Compound & Case & Functional & Remark & Y 3d core-level shift relative to the same site in the perfect crystal [eV] & Y 3d core-level shift with respect to the site-averaged pristine bulk value [eV] \\
\hline
cubic yttria & F$_{O}$ defect, charge +1, atom: Y with 5 O at 2.19 to 2.31 Å and 1 F at 2.39 Å, 2.4 Å from the defect & PBEsol ΔSCF on r²SCAN geometries & such values missed their lab check, which had only other elements & 0.55 & 0.53 \\